crystal	symmetry	system	method	result
cubic lithium bismuthide	-	-0.75% uniaxial strain along [111]	PBEsol	minimum optical phonon frequency ω_min at the Γ point (imaginary modes negative) 169.2 1/cm
Ge₂SiSn	Cm, no. 8	-2% biaxial strain in the (100) plane	PBEsol	distance from Sn to its farthest first-shell neighbor 2.643 Å; strain perpendicular to the (100) plane 1.468 %
WRu	Fd-3m	-	r2SCAN	enthalpy of formation 0.17 eV atom⁻¹
Cl₄CuGa	P2/m, no. 10	on the lattice of CuAlCl4	PBE0+D4	theoretical band-gap energy 3.01 eV